Computed values

crystal; symmetry; method; remark; result; lab value
c-ZrO2; -; DFT-PBE; without LO-TO splitting; highest zone-center phonon frequency 549 cm⁻¹; ZrO2 (monoclinic, P21/c): highest zone-centre phonon = 757 cm⁻¹ (highest Raman-active mode, Raman spectroscopy)
Ti2Si3C3Sn2; P3m1, trigonal; DFT-PBE; -; "density of states within about 0.2 eV of the Fermi level 0.539 states/eV per atom; spin polarisation near the Fermi level 14.49 %; largest spin moment on one atom 0.310 μB"; -